Computed values

formula	system	functional	remark	result
NH₃ adsorbed on Mo(110) in the presence of 1.7 preadsorbed ethylbenzene molecules per nm²	1.75 nm² cell, PhEt: ethylbenzene	optB88-vdW//rev-vdW-DF2	the same calculation in rev-vdW-DF2 missed its lab check on clean surfaces; the search may have missed a lower arrangement of the layer	energy of adsorption (negative = exothermic) -0.87 eV
SiMe3(NMe2) adsorbed on α-cristobalite SiO2(101) with 4.9 Si-CH3 per nm²	coverage 0.61 per nm², intact	rev-vdW-DF2//r2SCAN+rVV10	not checked against measurements	adsorption energy, defined as E(adsorbate/surface) − E(surface) − E(free adsorbate) -0.41 eV
MoOCl₄ adsorbed on the fluorinated m-HfO₂(1̄11) surface with a surface F density of 18.3 nm⁻²	non-dissociative adsorption, θ = 0.76 nm⁻²	RPA@PBEsol//r2SCAN+rVV10	not checked against measurements; the surface is metastable, as it has a lower form	adsorption energy, defined as E(adsorbate/surface) − E(surface) − E(free adsorbate) -0.62 eV
Ti(OMe)4 adsorbed on bare NiAl(110)	non-dissociative adsorption, θ = 1.08 nm⁻²	rev-vdW-DF2	the same calculation in r2SCAN+rVV10 missed its lab check; counts from the monomer, though the vapour can be largely dimers	adsorption energy, defined as E(adsorbate/surface) − E(surface) − E(free adsorbate) -2.23 eV
Ru(EtCp)2 adsorbed on Ru(0001) precovered with 3.8 NH per nm²	in-plane cell area 1.59 nm²	rev-vdW-DF2	this method missed its lab check on clean surfaces	energy of adsorption (negative = exothermic) -0.97 eV; ΔΔE_ads vs. clean surface (positive = weaker binding) 0.49 eV
Rh(EtCp)(cod) adsorbed on Rh(211)	cod: 1,5-cyclooctadiene	rev-vdW-DF2	this method missed its lab check; some starts fell apart, so it may be short-lived	energy of adsorption (negative = exothermic) -3.24 eV; E_form (ref. Rh(s), CH₄(g), H₂(g)) 11.76 eV
atomic H on adsorbate-free rutile TiO₂(110)	adsorbate loading of 0.87 per nm²	HSE06-D3//r2SCAN+rVV10	not checked against measurements; a self-trapped state could be lower; the gap nearly closes, so it's sensitive to the cell and method; depends on the slab's thickness	adsorption energy, defined as E(adsorbate/surface) − E(surface) − E(free adsorbate) -2.39 eV; adsorption energy E_ads, with ½ E(H₂) as the adsorbate reference -0.13 eV
SiMe3F adsorbed on bare RuAl(110)	coverage 1.00 per nm², intact	r2SCAN+rVV10	this method missed its lab check; at best metastable, as a reacted form is lower in r2SCAN+rVV10	adsorption energy, defined as E(adsorbate/surface) − E(surface) − E(free adsorbate) -0.64 eV
PH3 adsorbed on β-Si3N4(0001) with 6.0 OH and 6.0 NH per nm²	coverage 0.67 per nm², intact	ωB97M-V//r2SCAN+rVV10	not checked against measurements; the surface is metastable, as it has a lower form	adsorption energy, defined as E(adsorbate/surface) − E(surface) − E(free adsorbate) -0.35 eV
InMe3 adsorbed on Ge(100)-(2×1), with one Cl on each dimer atom	coverage 0.78 per nm², intact	r2SCAN+rVV10	not checked against measurements; at best metastable, as a reacted form is lower in r2SCAN+rVV10	adsorption energy, defined as E(adsorbate/surface) − E(surface) − E(free adsorbate) -0.43 eV
O2 adsorbed on bare bixbyite Y2O3(111)	coverage 0.52 per nm², intact	HSE06-D3//r2SCAN+rVV10	not checked against measurements	adsorption energy, defined as E(adsorbate/surface) − E(surface) − E(free adsorbate) -0.10 eV
SiCl₂/a-Al₂O₃ with 7.2 surface OH groups per nm²	non-dissociative adsorption, θ = 0.90 nm⁻²	r2SCAN+rVV10	not checked against measurements; one small patch, and a learned potential made the glass; the surface is metastable, as it has a lower form; at best metastable, as a reacted form is lower in r2SCAN+rVV10; a bond of the surface opens	adsorption energy, defined as E(adsorbate/surface) − E(surface) − E(free adsorbate) -1.95 eV
SiH₃N(CH₃)₂ on the silicon-terminated (021) surface of C49-phase TiSi₂ (lattice parameters a < c < b)	-	optB88-vdW//rev-vdW-DF2	the same calculation in rev-vdW-DF2 missed its lab check; the surface itself rearranges	energy of adsorption (negative = exothermic) -1.17 eV; ΔE_form (ref. CH₄(g), NH₃(g), SiH₄(g), H₂(g)) 0.41 eV
RuCp2 adsorbed on bare monoclinic ZrO2(-111)	coverage 0.75 per nm², intact	RPA@PBEsol//r2SCAN+rVV10	not checked against measurements	adsorption energy, defined as E(adsorbate/surface) − E(surface) − E(free adsorbate) -0.73 eV
HfCl4 adsorbed on θ-TaN(0001), with a full layer of NH in the places of the next N	coverage 1.12 per nm², intact	vdW-DF2	not checked against measurements; an idealized termination	adsorption energy, defined as E(adsorbate/surface) − E(surface) − E(free adsorbate) -0.42 eV
adsorbed CF₂ on clean CoSi₂(111) with a Si–Co–Si triple layer as the outermost layer	non-dissociative adsorption, θ = 0.91 nm⁻²	r2SCAN+rVV10	not checked against measurements; at best metastable, as a reacted form is lower in r2SCAN+rVV10	adsorption energy, defined as E(adsorbate/surface) − E(surface) − E(free adsorbate) -2.52 eV